DFT results

La6SbSe3S2 (C2/m) by r²SCAN+rVV10 -> La–S nearest-neighbor distance 2.94 Å, La–Se nearest-neighbor distance 2.99 Å, La–Sb nearest-neighbor distance 3.11 Å
hexagonal Pd2Sn3 (P63/mmc) by r2SCAN -> Pd–Sn nearest-neighbor distance 2.70 Å
tetragonal Sr2Sn2Bi (P4/mbm) by r²SCAN+rVV10 -> nearest-neighbour spacing d(Sn–Sn) 2.86 Å, Sn–Bi nearest-neighbor distance 3.28 Å, Sr–Sn nearest-neighbor distance 3.37 Å
Na2LiNpBr6 (R3) by r²SCAN+rVV10 -> Li–Br nearest-neighbor distance 2.70 Å, Na–Br nearest-neighbor distance 2.87 Å, Np–Br nearest-neighbor distance 2.87 Å